KCuPtCl6 in R3, rhombohedral by HSE06 hybrid DFT => calculated direct gap Eg^dir 1.83 eV
Li2CoSe2 in Ibam, orthorhombic by r2SCAN meta-GGA => calculated Eg 1.4 eV